| Crystal | Symmetry | Functional | Remark | E_form [eV per atom] |
|---|---|---|---|---|
| Ba₂Zn₂Sn | C2/c | SOGGA | doubtful: it includes the strain energy of another functional's geometry | -0.34 |